Calculated properties

1. LiFeGeO4 (space group R3): HSE06 calculated Eg^dir 4.60 eV, theoretical density 3.68 g/cm^3, energy relative to competing phases -9 meV per atom
2. CuGa3P2Se2 (space group P-4m2): r2SCAN formation energy -0.54 eV atom⁻¹
3. Co3Ni2(0001) surface (space group R-3m): r2SCAN work function Φ 4.78 eV
4. LuMg2Cr3S8 (space group R-3m): r2SCAN shear modulus 32 GPa, Young's modulus 85 GPa
5. Ga2GeTe (space group I-42d): DD-RSH-CAM with spin-orbit coupling calculated VBM–CBM gap 1.08 eV
6. TlCrTe2 (space group P-3m1): r2SCAN (remark: the magnetic order is undecided) maximum local moment m_max 3.29 Bohr magnetons, spontaneous magnetization 0.00 T, spin polarization ratio at the Fermi energy (absolute value) 0.00 %, energy by which FM order is favored over the best competing order -1 meV per magnetic atom
7. Gd2CoAl4Sn2(001) surface (space group I4/mmm): r2SCAN γ_surf 0.75 J/m2
8. Nb3AlC (space group Cmcm): r2SCAN average volume per atom 15.1 Å^3/atom
9. V7O13 (space group P1): r2SCAN+U maximum local moment m_max 1.38 Bohr magnetons, spontaneous magnetization 0.52 T
10. Ho3ScO6(0001) surface (space group R-3): r2SCAN+rVV10 (remark: perhaps lowered by a distortion) γ_surf 1.67 J/m2
11. PdSbO4 (space group I41md): HSE06 calculated VBM–CBM gap 0.00 eV
12. Sr2ZnMoO6 (space group P21/c): r2SCAN theoretical density 5.78 g/cm^3, energy relative to competing phases 1 meV per atom, cohesion energy 5.35 eV atom⁻¹